Calculated properties

Mo(110), with half a layer of O in threefold hollows (2×1), surface Mo atom (bonded to O and 10 Mo, and to O of the adsorbate; 1.1 Å below the adsorbate-free surface's top heavy atom; one of 2 alike) beside intact adsorbed Hf(OMe)4, coverage 0.89 per nm² by r2SCAN+rVV10 -> d(Mo–O) 2.06 Å, length of the shortest molybdenum–molybdenum bond 2.52 Å, d_max(Mo–Mo) 3.21 Å, Mo–O(ads) bond length 2.52 Å